Computed values

r2SCAN with independent particles and HSE06's gap gives SbIF2 [Amm2] a spread of the onset of absorption between polarisations of 1.65 eV.